Simulation summary

[PBE] ReMn5H3 (P31m, trigonal): atomic volume = 8.3 Å^3/atom